Simulation summary

r2SCAN+SOC predicts that GeBi$_2$S$_2$Te$_2$ (No. 25) has an energy of formation of -0.09 eV per atom. MS-B86bl predicts that Ni$_5$Fe (No. 189) (remark: doubtful: it includes the strain energy of another functional's geometry) has an energy of formation of -0.03 eV per atom.